- CrNi7 [Fm-3m], cobalt substituting for nickel (Co_Ni) (next to 12 Ni), 1 in 28: DFT (r2SCAN) energy of substitution -0.20 eV